yttrium niobate (Cmc2₁) by HSE06 -> ΘD (elastic) 516.2 K
TiScP₂ (R3̄m) by PBEsol -> ΘD (elastic) 575.4 K
K2CaSnGeS4 (Cm) by PBEsol -> ΘD (elastic) 217.8 K
RhTa (P4/mmm) by PBEsol -> ΘD (elastic) 332.4 K
SnGe5Pb2 (Cmm2) by PBEsol -> ΘD (elastic) 205.1 K
MoWSr₂O₈ (I4̄) by PBEsol -> ΘD (elastic) 332.6 K
RbNaBr2 (R-3m) by PBEsol -> ΘD (elastic) 164.1 K
Ta2TiAl9 (Fmmm) by PBEsol -> ΘD (elastic) 557.9 K